Simulation summary

At the TPSS level, Sr3Zr3Sn2C2 (P-4m2, #115) (remark: doubtful: it includes the strain energy of another functional's geometry) shows a formation energy per atom of -0.25 eV atom⁻¹.
At the rVV10 level, GeSi2O6 (C2, #5) shows a formation energy per atom of -2.47 eV atom⁻¹.
According to DFT (LDA), Sc2AlN3 (P4/mmm, #123) (remark: doubtful: it includes the strain energy of another functional's geometry) has a formation energy per atom of -1.96 eV atom⁻¹.
At the WC level, Zr2N2O (C2/m, #12) (remark: doubtful: it includes the strain energy of another functional's geometry) shows a formation energy per atom of -2.42 eV atom⁻¹.